{"compound": "Ta3W2Al6", "space_group": "Cmmm", "method": "LAK", "density of states within about 0.4 eV of the Fermi level [states/eV per atom]": 0.433}
{"compound": "ZrSn2", "space_group": "I41/amd, No. 141", "method": "r²SCAN", "density of states within about 0.4 eV of the Fermi level [states/eV per atom]": 0.397}
{"compound": "Pt4Ag2InGa", "space_group": "P4/mmm", "method": "LDA", "density of states within about 0.4 eV of the Fermi level [states/eV per atom]": 0.288}
{"compound": "W3ZrS8", "space_group": "P-6m2, No. 187", "method": "rSCAN", "density of states within about 0.4 eV of the Fermi level [states/eV per atom]": 0.132}
{"compound": "GdCo2Ge2", "space_group": "I4/mmm, No. 139", "method": "PBEsol+U+SOC", "density of states within about 0.4 eV of the Fermi level [states/eV per atom]": 0.705, "largest spin moment on one atom [μB]": 6.894, "largest orbital moment on one atom, in size [μB]": 0.005}
{"compound": "TaPtSi", "space_group": "Pnma, No. 62", "method": "MS-B86bl", "density of states within about 0.4 eV of the Fermi level [states/eV per atom]": 0.507}
{"compound": "Pb2CdSnTe4", "space_group": "P-1, No. 2", "method": "PBEsol", "remark": "doubtful", "density of states within about 0.4 eV of the Fermi level [states/eV per atom]": 0.195}
{"compound": "Cr3Mo3Si2", "space_group": "R-3, No. 148", "system": "-1% axial strain in the [1-100] direction", "method": "r²SCAN", "density of states within about 0.4 eV of the Fermi level [states/eV per atom]": 0.588, "energy relative to the unstrained cell [meV/atom]": 1.434, "uniaxial stress, positive in tension [GPa]": -3.544}
{"compound": "Ti5Ru6", "space_group": "Immm, No. 71", "system": "ε_biax = +2% in the (100) plane", "method": "r²SCAN", "density of states within about 0.4 eV of the Fermi level [states/eV per atom]": 0.670, "energy relative to the unstrained cell [meV/atom]": 10.39, "mean in-plane stress, positive in tension [GPa]": 5.757}
{"compound": "AgMoP2S6", "space_group": "P2/c, No. 13", "method": "LDA", "density of states within about 0.4 eV of the Fermi level [states/eV per atom]": 0.197}
{"compound": "Mn4As3", "space_group": "C2/m, No. 12", "method": "HISS", "remark": "not the ground state", "density of states within about 0.4 eV of the Fermi level [states/eV per atom]": 0.330, "spin polarisation near the Fermi level [%]": -14.27, "largest spin moment on one atom [μB]": 3.954}
{"compound": "SnMoSeTe3", "space_group": "P-6m2, No. 187", "method": "HSE06", "density of states within about 0.4 eV of the Fermi level [states/eV per atom]": 0.209}